DFT results

- MoP [P-6m2], at 10 GPa: DFT (PBE) DOS within ~0.2 eV of EF 0.371 states/eV per atom, average band velocity magnitude at EF 6.448 10⁵ m/s
- WHfS4 [P3m1]: r2SCAN+rVV10 DOS within ~0.2 eV of EF 0.251 states/eV per atom
- RuSe2 [P63/mmc, no. 194]: DFT-LDA DOS within ~0.2 eV of EF 1.015 states/eV per atom, Voigt–Reuss–Hill shear modulus 18.77 GPa, VRH Young's modulus 51.30 GPa, Poisson's ratio (Hill) 0.367
- HfSe2Te2Zr, 2D slab, uniaxial strain εxx = -1%, x ∥ shortest lattice vector: DFT (PBE) DOS within ~0.2 eV of EF 0.167 states/eV per atom, strain-induced change in total energy 0.748 meV atom⁻¹, σ2D (uniaxial, tensile positive) -0.493 N/m
- orthorhombic NiSi [Pnma, no. 62], -2% (001) biaxial strain: rSCAN DOS within ~0.2 eV of EF 0.286 states/eV per atom
- Ca3La3Sn2 [Pmmm, no. 47]: revPBE DOS within ~0.2 eV of EF 0.982 states/eV per atom
- HfN2Zr [P4/mmm, no. 123], +0.8% (001) biaxial strain: WC DOS within ~0.2 eV of EF 0.311 states/eV per atom, average band velocity magnitude at EF 10.04 10⁵ m/s
- C2SiW [P-4m2, no. 115]: DFT (PBE) DOS within ~0.2 eV of EF 0.681 states/eV per atom, average band velocity magnitude at EF 4.035 10⁵ m/s
- HfN4TiZr2 [Pmm2, no. 25], +3% (001) biaxial strain: r2SCAN meta-GGA DOS within ~0.2 eV of EF 0.367 states/eV per atom, strain-induced change in total energy 31.35 meV atom⁻¹, mean in-plane stress σ∥ (positive = tensile) 14.52 GPa
- Au2InPdSn4 [P2/m, no. 10]: LAK DOS within ~0.2 eV of EF 0.403 states/eV per atom
- NiO [Fm-3m, no. 225], -1% (001) biaxial strain: DFT (PBEsol) (remark: not the ground state) DOS within ~0.2 eV of EF 0.888 states/eV per atom, average band velocity magnitude at EF 3.697 10⁵ m/s, spin polarisation near the Fermi level -20.84 %, highest spin moment of any atom 0.874 μ_B, strain-induced change in total energy 1.575 meV atom⁻¹, mean in-plane stress σ∥ (positive = tensile) -2.745 GPa; vs experiment: unstrained NiO (Fm-3m): ordered moment = 2 μB (for Ni, bulk)
- hexagonal close-packed Re: r2SCAN meta-GGA DOS within ~0.2 eV of EF 0.724 states/eV per atom
- Ni6MgAlC2 [P4/mmm], at 5 GPa: AM05 DOS within ~0.2 eV of EF 0.517 states/eV per atom
- C2GeSnTa2 [P3m1, no. 156]: r2SCAN meta-GGA DOS within ~0.2 eV of EF 0.474 states/eV per atom
- MoW3 [Fm-3m, no. 225]: DFT (PBE) DOS within ~0.2 eV of EF 0.501 states/eV per atom, average band velocity magnitude at EF 5.308 10⁵ m/s
- ZrTiNbN3 [Imm2]: DFT (PBE) DOS within ~0.2 eV of EF 0.406 states/eV per atom
- Ru3Ir2Co [P-3m1], +0.75% uniaxial strain along [0001]: DFT (PBE) DOS within ~0.2 eV of EF 1.063 states/eV per atom, spin polarisation near the Fermi level -8.54 %, highest spin moment of any atom 1.321 μ_B
- AgAuSn8 [C222, no. 21]: DFT (PBE) DOS within ~0.2 eV of EF 0.451 states/eV per atom
- PdPt3Si4 [Pm, no. 6], uniaxial strain ∥ [100]: +1.5%, transverse dimensions constant: DFT (PBE) DOS within ~0.2 eV of EF 0.241 states/eV per atom
- CoNi4Y [Cmmm, no. 65]: DFT (PBEsol) DOS within ~0.2 eV of EF 1.168 states/eV per atom, spin polarisation near the Fermi level -55.90 %, highest spin moment of any atom 1.370 μ_B
- TiNiSi4 [R-3m]: DFT (PBE) DOS within ~0.2 eV of EF 0.343 states/eV per atom
- TiMoAl2 [Pmmm]: DFT-LDA DOS within ~0.2 eV of EF 0.567 states/eV per atom, average band velocity magnitude at EF 3.962 10⁵ m/s
- Co2RuSi6 [P-3m1, no. 164]: DFT (PBE) DOS within ~0.2 eV of EF 0.341 states/eV per atom
- CuGe2O5Sn [P3m1, no. 156], +1.5% (0001) biaxial strain, out-of-plane dimension fixed: DFT-LDA DOS within ~0.2 eV of EF 0.265 states/eV per atom, spin polarisation near the Fermi level -49.13 %, highest spin moment of any atom 0.172 μ_B
- CrN3Ti2 [Immm, no. 71]: DFT (PBE) DOS within ~0.2 eV of EF 0.374 states/eV per atom, spin polarisation near the Fermi level -19.36 %, highest spin moment of any atom 2.191 μ_B
- SSeTi [P-6m2, no. 187], keeping the MoSSe lattice: optB88-vdW DOS within ~0.2 eV of EF 0.344 states/eV per atom
- AlSi2S6 [C222]: DFT (PBEsol) DOS within ~0.2 eV of EF 0.672 states/eV per atom
- LaSb [Fm-3m, no. 225], keeping the ErSb lattice: DFT (PBE) DOS within ~0.2 eV of EF 0.174 states/eV per atom, average band velocity magnitude at EF 5.060 10⁵ m/s
- N2NbZr [P-6m2, no. 187], uniaxial [11-20] strain of +4.5%: DFT-LDA DOS within ~0.2 eV of EF 0.418 states/eV per atom, average band velocity magnitude at EF 4.375 10⁵ m/s, strain-induced change in total energy 29.82 meV atom⁻¹, longitudinal stress in uniaxial tension (+) or compression (−) 18.90 GPa
- L12 MnPt3 [Pm-3m, no. 221]: DFT-LDA DOS within ~0.2 eV of EF 0.864 states/eV per atom, average band velocity magnitude at EF 3.881 10⁵ m/s, spin polarisation near the Fermi level 36.50 %, highest spin moment of any atom 3.555 μ_B; vs experiment: ordered moment = 3.64 μB (Cu3Au type, for Mn)
- L12 FePd3 [Pm-3m]: WC DOS within ~0.2 eV of EF 0.850 states/eV per atom, average band velocity magnitude at EF 3.107 10⁵ m/s, spin polarisation near the Fermi level -44.68 %, highest spin moment of any atom 3.340 μ_B; vs experiment: ordered moment = 2.86 μB (for Fe, ordered alloy, neutron diffraction)
- Al2Pb [I4/mmm]: DFT (PBE) DOS within ~0.2 eV of EF 0.482 states/eV per atom, average band velocity magnitude at EF 11.07 10⁵ m/s